Simulation summary

HSE06 + SOC predicts that electrons in TeO3 [R-3c] has a thermopower at 900 K for a doping level of 1e+18 cm⁻³ of -558 uV/K, a thermopower at 900 K for a doping level of 1e+19 cm⁻³ of -361 uV/K and a thermopower at 900 K for a doping level of 1e+20 cm⁻³ of -177 uV/K. r2SCAN + SOC predicts that mobile electrons in copper titanium selenide Cu4TiSe4 [I-42m, No. 121] (remark: The undoped crystal's own electrons and holes change the coefficient by 10 μV/K or more up to 10¹⁸ per cm³ at 900 K, and the second set's often at heavier doping and lower temperature too. Those values hang on the gap, and on giving electrons and holes the same relaxation time. r2SCAN usually makes a gap too narrow. HSE06 gives these bands a gap of 2.05 eV) has a thermopower at 900 K for a doping level of 1e+18 cm⁻³ of -740 uV/K, a thermopower at 900 K for a doping level of 1e+19 cm⁻³ of -588 uV/K, a thermopower at 900 K for a doping level of 1e+20 cm⁻³ of -392 uV/K and a thermopower at 900 K for a doping level of 1e+21 cm⁻³ of -207 uV/K. HSE06 + SOC gives electrons in monoclinic NaSbS2 [C2/c] a thermopower at 900 K for a doping level of 1e+18 cm⁻³ of -707 uV/K, a thermopower at 900 K for a doping level of 1e+19 cm⁻³ of -509 uV/K, a thermopower at 900 K for a doping level of 1e+20 cm⁻³ of -313 uV/K and a thermopower at 900 K for a doping level of 1e+21 cm⁻³ of -127 uV/K. HSE06 + SOC predicts that free holes in Ag2VO2(AsO4) [P-1, No. 2] (remark: The holes are so heavy that they may hop rather than move in bands, which the calculation assumes) has a thermopower at 900 K for a doping level of 1e+18 cm⁻³ of 827 uV/K, a thermopower at 900 K for a doping level of 1e+19 cm⁻³ of 629 uV/K, a thermopower at 900 K for a doping level of 1e+20 cm⁻³ of 430 uV/K and a thermopower at 900 K for a doping level of 1e+21 cm⁻³ of 232 uV/K.